amorphous gallium zinc oxide (5:1 Ga:Zn) with one O replaced by F, at an O site with original bond lengths of 1.80 and 1.83 Å (Ga–O) and 2.03 Å (Zn–O), EF at the CBM, relative to ½F2 and ½O2; DFT (r2SCAN) (remark: a learned potential made the glass; not checked against measurements; one site in one model); E_form, charge state +1: -0.47 eV
CH3CH2CHC adsorbed on the TiSi2 (131) facet terminated by silicon and titanium (C54 structure, a axis shortest, c axis longest); RPBE//rev-vdW-DF2 (remark: the same calculation in rev-vdW-DF2 missed its lab check); formation energy relative to CH4(g) and H2(g): 4.04 eV
N occupying the oxygen site in underdense a-InGaZnO4 (ρ = 4.75 g cm⁻³), where the host O had bonds of 1.80 Å to Ga and 1.91 and 2.10 Å to Zn, Fermi level at the bottom of the conduction band, with respect to 1/2 N2 and 1/2 O2; hybrid DFT (HSE06) (remark: a learned potential made the glass; not checked against measurements, and a related check on crystals missed; a single hole may be bound too weakly; one site in one model); E_form, charge state 0: 4.46 eV
Ni(CH3N(CH3)CH2CHN(CH3)CH3)Cl2 adsorbed on Ni-terminated δ-Ni2Si(100) (axes b < a < c); r²SCAN+rVV10//rev-vdW-DF2 (remark: the same calculation in rev-vdW-DF2 missed its lab check; some starts fell apart, so it may be short-lived); energy of formation from Ni(s), CH4(g), NH3(g), HCl(g) and H2(g): 2.20 eV